{"compound": "Pt₂GeBi(010) slab", "space_group": "No. 57", "system": "film thickness 10.9 Å", "method": "v2-sregTM", "density of states within about 0.2 eV of the Fermi level [states/eV per atom]": 0.495}
{"compound": "Co₂Hf₃Si₄(110) slab", "space_group": "No. 12", "system": "film thickness 14.2 Å", "method": "HSE03", "density of states within about 0.2 eV of the Fermi level [states/eV per atom]": 0.457}
{"compound": "HfCu₂Si₂", "space_group": "No. 139", "method": "HLE17", "density of states within about 0.2 eV of the Fermi level [states/eV per atom]": 0.284}
{"compound": "ZrPtGe", "space_group": "No. 186", "method": "HSE06", "density of states within about 0.2 eV of the Fermi level [states/eV per atom]": 0.203}
{"compound": "SrCu₂AsSb", "space_group": "No. 129", "method": "PBEsol", "density of states within about 0.2 eV of the Fermi level [states/eV per atom]": 0.364}
{"compound": "BaGa₃Al(100) slab", "space_group": "No. 107", "system": "film thickness 11.4 Å", "method": "HSE06", "remark": "doubtful", "density of states within about 0.2 eV of the Fermi level [states/eV per atom]": 0.403}
{"compound": "HfTaAu(100) slab", "space_group": "No. 129", "system": "film thickness 6.9 Å", "method": "r²SCAN", "density of states within about 0.2 eV of the Fermi level [states/eV per atom]": 0.991}
{"compound": "Pd6CuGa5", "space_group": "P2/m", "system": "(001) surface, 18.4 Å film", "method": "PBEsol", "density of states within about 0.2 eV of the Fermi level [states/eV per atom]": 0.376}
{"compound": "InAl2", "space_group": "P-3m1", "system": "(11-20) surface, 7.5 Å film", "method": "LDA", "remark": "doubtful", "density of states within about 0.2 eV of the Fermi level [states/eV per atom]": 0.424}
{"compound": "iron monostannide", "system": "thin (10-11)-oriented layer, ca. 8 Å thick", "method": "HSE06", "density of states within about 0.2 eV of the Fermi level [states/eV per atom]": 0.284, "spin polarisation near the Fermi level [%]": 15.70, "largest spin moment on one atom [μB]": 2.981}
{"compound": "SrTiSb₂(11-20) slab", "space_group": "No. 166", "system": "film thickness 6.2 Å", "method": "r²SCAN", "density of states within about 0.2 eV of the Fermi level [states/eV per atom]": 0.853}
{"compound": "AuBi₂Te(11-20) slab", "space_group": "No. 166", "system": "film thickness 8.3 Å", "method": "SOGGA", "density of states within about 0.2 eV of the Fermi level [states/eV per atom]": 0.653}
{"compound": "Ta₂Te₃", "space_group": "No. 12", "system": "2D form, 1L nanosheet", "method": "HISS", "density of states within about 0.2 eV of the Fermi level [states/eV per atom]": 0.292}
{"compound": "MgPdGa", "system": "thin (10-10)-oriented layer, thickness ≈ 8 Å, indices referred to the ordered cell, Y substituted for the outermost Ga", "method": "HISS", "density of states within about 0.2 eV of the Fermi level [states/eV per atom]": 0.396}
{"compound": "thorium mononitride", "system": "thin (001)-oriented layer, ca. 13 Å thick", "method": "r²SCAN", "density of states within about 0.2 eV of the Fermi level [states/eV per atom]": 0.433}
{"compound": "MgGa₅(110) slab", "space_group": "No. 12", "system": "film thickness 3.7 Å", "method": "BEEF-vdW", "density of states within about 0.2 eV of the Fermi level [states/eV per atom]": 0.497}
{"compound": "La₈AuZn₂(110) slab", "space_group": "No. 12", "system": "film thickness 10.0 Å", "method": "HSE06", "density of states within about 0.2 eV of the Fermi level [states/eV per atom]": 0.988}
{"compound": "Ti₃FeIr₂(101) slab", "space_group": "No. 123", "system": "film thickness 14.0 Å", "method": "BLYP", "density of states within about 0.2 eV of the Fermi level [states/eV per atom]": 0.803}
{"compound": "Sc₆In₂N(111) slab", "space_group": "No. 225", "system": "film thickness 10.3 Å", "method": "LDA", "density of states within about 0.2 eV of the Fermi level [states/eV per atom]": 1.197}
{"compound": "CaMgYZn", "space_group": "No. 216", "method": "MS1", "density of states within about 0.2 eV of the Fermi level [states/eV per atom]": 0.650, "mean Fermi velocity [10⁵ m/s]": 4.875}
{"compound": "Cr₈Co", "space_group": "No. 139", "method": "r²SCAN", "density of states within about 0.2 eV of the Fermi level [states/eV per atom]": 0.786, "spin polarisation near the Fermi level [%]": 17.96, "largest spin moment on one atom [μB]": 1.721}
{"compound": "VMo4", "space_group": "R-3m", "system": "(0001) surface, 13.4 Å film", "method": "PBEsol", "density of states within about 0.2 eV of the Fermi level [states/eV per atom]": 0.866}
{"compound": "Sc4Ru3Si", "space_group": "P4/mmm", "system": "(110) surface, 6.9 Å film", "method": "SG4", "density of states within about 0.2 eV of the Fermi level [states/eV per atom]": 0.871}
{"compound": "AuAl8", "space_group": "I4/mmm", "method": "LDA", "density of states within about 0.2 eV of the Fermi level [states/eV per atom]": 0.334}
{"compound": "AgAu₃Sn(110) slab", "space_group": "No. 15", "system": "film thickness 9.1 Å", "method": "OFR2", "density of states within about 0.2 eV of the Fermi level [states/eV per atom]": 0.263}
{"compound": "Zr₃NbN₄", "space_group": "No. 166", "method": "optB88-vdW", "density of states within about 0.2 eV of the Fermi level [states/eV per atom]": 0.375}
{"compound": "LaIn3Bi2", "space_group": "C2/c", "system": "(001) surface, 13.8 Å film", "method": "r²SCAN", "remark": "doubtful", "density of states within about 0.2 eV of the Fermi level [states/eV per atom]": 0.379}
{"compound": "TiNb₃CN₃(11-20) slab", "space_group": "No. 160", "system": "film thickness 4.6 Å", "method": "r²SCAN", "density of states within about 0.2 eV of the Fermi level [states/eV per atom]": 0.576}
{"compound": "Co₂Ni₈Zn(100) slab", "space_group": "No. 12", "system": "film thickness 6.1 Å", "method": "HISS", "remark": "doubtful: the cells may be in different spin or electronic states, so their differences needn't come from the stated change", "density of states within about 0.2 eV of the Fermi level [states/eV per atom]": 0.178, "spin polarisation near the Fermi level [%]": 15.86, "largest spin moment on one atom [μB]": 1.968}
{"compound": "La₂Pd₆B", "space_group": "No. 166", "method": "HSE06", "density of states within about 0.2 eV of the Fermi level [states/eV per atom]": 0.217}
{"compound": "discandium carbide(10-10) slab", "space_group": "No. 164", "system": "film thickness 5.7 Å", "method": "r²SCAN", "density of states within about 0.2 eV of the Fermi level [states/eV per atom]": 1.142}
{"compound": "ScPdSi", "system": "thin (11-20)-oriented layer, thickness t ≈ 11 Å (ordered-cell indices)", "method": "HSEsol", "density of states within about 0.2 eV of the Fermi level [states/eV per atom]": 0.320}